Computed values

formula & space group & system & functional & largest shift of a host atom [Å] \\
\hline
Cd₃ZnS₄ & P4̄3m, no. 215 & neutral Cd self-interstitial (Cdᵢ), 32-atom cell & DFT (r2SCAN) & 0.207 \\
Ag3AsS4 & P-43m & neutral As-on-S antisite, 32-atom cell & DFT (r2SCAN) & 0.073 \\